{"compound": "orthorhombic Nb3AlN", "space_group": "Cmcm", "method": "r²SCAN", "real part of the dielectric constant at a wavelength of 633 nm": 3.0, "Im(ε) at 633 nm": 25}
{"compound": "orthorhombic CaInBi", "space_group": "Cmcm", "method": "r2SCAN+rVV10", "C44 [GPa]": 17.5, "C55 [GPa]": 22.0, "C66 [GPa]": 22.3}
{"compound": "cubic Rb2BiCuBr6", "space_group": "Fm-3m", "method": "r2SCAN+rVV10", "dNN(Cu–Br) [Å]": 2.60, "dNN(Bi–Br) [Å]": 2.84, "dNN(Rb–Br) [Å]": 3.85}
{"compound": "orthorhombic KEuMnO3", "space_group": "Cmcm", "method": "r2SCAN+U", "hull distance [meV/atom]": 137, "mass density [g/cm^3]": 4.60}
{"compound": "CoPd2F9", "space_group": "C2", "method": "r2SCAN+U", "effective hole mass along a direction 20° from the a axis [m_0]": 1.7, "effective hole mass parallel to b [m_0]": 2.3, "mh* (20° from c*) [m_0]": 5.7}
{"compound": "orthorhombic Na2PuBr6", "space_group": "Pnnm", "method": "r2SCAN+U", "theoretical min. direct gap [eV]": 1.29, "theoretical Eg^SOC [eV]": 1.11}
{"compound": "triclinic NaLi2CoF6", "space_group": "P1", "method": "r2SCAN+U", "net spin moment [μB per atom]": 0.00}
{"compound": "monoclinic Tl5Ce2Br12", "space_group": "C2/m", "method": "r2SCAN+U", "Ce local moment [Bohr magnetons]": 1.01}